DFT results

Calculations on a (001) slab of AcAlGe in No. 74 with r2SCAN meta-GGA yield a work function of 4.40 eV. With r2SCAN meta-GGA, we obtain for a (101) slab of Ta2Os in No. 139 a work function of 3.39 eV. Calculations on a (112) slab of AcNiGe2 in No. 59 (no spin) with r2SCAN meta-GGA yield a work function of 3.62 eV. With r2SCAN meta-GGA, we obtain for the (110) surface of Pt2CuAl in Fm-3m a work function of 5.15 eV.